Computed values

Task: estimate the rev-vdW-DF2 result for the reaction AlH(CH3)2Cl* + NiCl* → AlH(CH3)Cl* + Ni(CH3)Cl* on Al-terminated Ni2Al3(10-11) (remark: this method puts whole depositions too far uphill).
Answer: energy of reaction with all species adsorbed separately -0.20 eV

Task: estimate the rev-vdW-DF2 result for Cl abstraction from adsorbed SiClOC(CH₃)(CHC(CH₃)(O)) to give adsorbed SiOC(CH₃)(CHC(CH₃)(O)) and adsorbed Cl on the Sc/Si-terminated ScSi(010) surface (axes c < a < b) (remark: not checked against measurements).
Answer: energy of reaction with all species adsorbed separately -0.84 eV

Task: estimate the r2SCAN+rVV10 result for the etch step *WCl2 + *Cl → WCl3(g) (the W is an adatom, and takes Cl from the terrace) on W(110) with a terrace Cl coverage of 0.9 nm⁻² (1.13 nm² surface cell) (remark: not checked against measurements).
Answer: ΔE_rxn before desorption of the products 0.99 eV

Q: What does optB88-vdW//rev-vdW-DF2 give for the reaction Rh(EtCp)(cod)* + O* → Rh(cyclo[C(CHCH3)CHCHCHCH])(cod)* + OH* on Rh(211) (cod: 1,5-cyclooctadiene) (remark: this method puts whole depositions too far uphill; an adsorbate's ring lies on the surface, and has nearly left its metal; a bond is so stretched that an adsorbate may be little more than its pieces)?
A: The energy of reaction with all species adsorbed separately is -1.21 eV.

Task: estimate the rev-vdW-DF2 result for the Co(PF₃)₄* fragmentation step giving Co(PF₃)₃* + PF₃* on an Co(0001) slab (remark: this method puts whole depositions too far uphill; a bond is so stretched that an adsorbate may be little more than its pieces; a ligand is bound by another atom than usual).
Answer: energy of reaction with all species adsorbed separately -1.74 eV

Q: What does r2SCAN+rVV10//rev-vdW-DF2 give for the dissociative step O₂* → 2 O* on the Ru(10-15) slab precovered to 2.4 Me-amd nm⁻² (1.69 nm² cell, Me-amd: N,N'-dimethylacetamidinate) (remark: not checked against measurements; an adsorbed state may be short-lived; it may split as it lands)?
A: The energy of reaction with all species adsorbed separately is -3.79 eV.

Q: What does rev-vdW-DF2 on r2SCAN+rVV10 geometries give for the reaction As-As + HCl → As-Cl + H-As of one molecule with one As-As bond in amorphous As2Se3 (at one 2.55 Å bond picked for a low transition state, with the attacked As bonded to 2 Se and 1 As, and the leaving As to 1 Se and 2 As at angles of 85° and 101° to the bond) (remark: the same calculation in r2SCAN+rVV10 missed its lab check on reaction energies; a learned potential made the glass)?
A: The E(product) − E(empty glass) − E(free molecule) is 0.03 eV.

Task: estimate the RPBE//rev-vdW-DF2 result for cyclo[CH(SiI)CHCHCHCH]* → cyclo[CH(Si)CHCHCHCH]* + I* on the Si-terminated C49-TiSi₂(021) surface (a < c < b setting) (remark: not checked against measurements).
Answer: energy of reaction with all species adsorbed separately -0.56 eV

Q: What does RPBE//r2SCAN+rVV10 give for the etch step (*Si)2(*SiCl)SiCl + ClF(g) → (*Si)2SiClF + *SiCl2 (ClF breaking the Si-Si dimer bond) on Si(100)-(2×1), with one Cl on each dimer atom (1.18 nm² cell) (remark: not checked against measurements; the molecule's second half may instead land elsewhere or escape)?
A: The reaction energy from separated reactants to product is -2.33 eV.

Q: What does rev-vdW-DF2 give for the reaction Al(Me-amd)I2* → AlI2* + Me-amd* on Al-terminated NiAl(100) (Me-amd: N,N'-dimethylacetamidinate) (remark: this method puts whole depositions too far uphill; a bond is so stretched that an adsorbate may be little more than its pieces; an adsorbate has partly split)?
A: The energy of reaction with all species adsorbed separately is 0.14 eV.

Q: What does rev-vdW-DF2 give for the Si₃H₈* → SiH₃SiHSiH₃* + H* step on CsCl-type RuSi(110) with Ru/Si termination and a tmm precoverage of 2.1 nm⁻² (0.97 nm² cell, tmm: trimethylenemethane) (remark: not checked against measurements; an adsorbate has partly split; it may split as it lands; the surface itself rearranges; a bond is so stretched that an adsorbate may be little more than its pieces; the layer rearranges into a higher form than its reference, and a lower one may exist)?
A: The energy of reaction with all species adsorbed separately is 0.51 eV.

Task: estimate the ωB97M-V//r2SCAN+rVV10 result for the reaction O-H* + O-HfCl3* → (O)2HfCl2* + HCl (later ligand exchange; following O-H* + HfCl4 → O-HfCl3* + HCl; the grafted Hf is bonded to one O and two OH of the surface) on hydroxylated α-Al₂O₃(0001) surface (15.3 bridging OH nm⁻²) (1.37 nm² surface cell) (remark: not checked against measurements).
Answer: reaction energy to separated products at the most favorable site found 1.60 eV

Task: estimate the r2SCAN+rVV10//rev-vdW-DF2 result for cyclo[CH(SiCl)CHCHCHCH](ads) → cyclo[CH(Si)CHCHCHCH](ads) + Cl(ads) on Ni/Si-terminated NiSi(010), axes ordered b < a < c (remark: not checked against measurements).
Answer: energy of reaction with all species adsorbed separately -0.01 eV

Task: estimate the rev-vdW-DF2 result for Al(CH₃CH(CH₂)CH₃)2* + Ti(CH₃)Cl₃* → Al(CH₃CH(CH₂)CH₃)2Cl* + Ti(CH₃)Cl₂* on the Al-terminated Al₃Ti(110) surface (remark: this method puts whole depositions too far uphill).
Answer: energy of reaction with all species adsorbed separately 0.30 eV

Task: estimate the PBE0-D3(BJ) on r2SCAN+rVV10 geometries result for the reaction Si-CH3 + CH3OH → Si-OCH3 + CH4 of one molecule with one Si-CH3 bond in OSG (SiCOH) with one methyl group per Si atom (modeled as Si₂₂C₂₂O₃₃H₆₆) (arithmetic mean across 3 typical bonds) (remark: the same calculation in r2SCAN+rVV10 missed its lab check on reaction energies; the glass is a bond-switching model).
Answer: reaction energy ΔE (from the isolated molecule and bare glass, byproduct released as gas, negative if favorable) -1.15 eV

Task: estimate the HSE06-D3(BJ)//r2SCAN+rVV10 result for the reaction N-SiHCl2* + NH2 → N-SiHCl(NH2)* + Cl (ligand's substitution by a radical; following N-H* + SiHCl3 → N-SiHCl2* + HCl; the grafted Si is bonded to one NH of the surface) on (0001) surface of β-Si₃N₄ covered by 6.0 NH₂ and 6.0 NH per nm² (1.50 nm² surface cell) (remark: not checked against measurements).
Answer: overall reaction energy, from separated reactants to separated products 0.16 eV